First-principles data

[MACE-MPA-0 (machine-learned potential)] WCrN2 (P63/mmc, hexagonal): formation enthalpy = -0.4 eV per atom
[r2SCAN+rVV10] BaAl4 (I4/mmm, tetragonal): density of electronic states g(E) within roughly 0.4 eV on either side of the Fermi level = 0.252 states/eV per atom